Computed values

single Ru atom adsorbed at an A-type, square-microfaceted step of Ir(111) by transition-state theory on RPBE with r2SCAN+rVV10's prefactor (remark: the same calculation in r2SCAN+rVV10 missed its lab check on barriers; functionals disagree on its spin) -> rate per path of descending the step by a hop (25 °C) 1400 s⁻¹, rate per path of descending the step by a hop (100 °C) 100000 s⁻¹, rate per path of descending the step by a hop (250 °C) 1.3e+07 s⁻¹, rate per path of descending the step by a hop (400 °C) 2e+08 s⁻¹
a single Cu adatom at an A step (with a square microfacet) of Al(111) by transition-state theory on RPBE with r2SCAN+rVV10's prefactor (remark: the same calculation in r2SCAN+rVV10 missed its lab check on barriers) -> rate per path of descending the step by a hop (25 °C) 1.3e+08 s⁻¹, rate per path of descending the step by a hop (100 °C) 1e+09 s⁻¹, rate per path of descending the step by a hop (250 °C) 1e+10 s⁻¹, rate per path of descending the step by a hop (400 °C) 3.6e+10 s⁻¹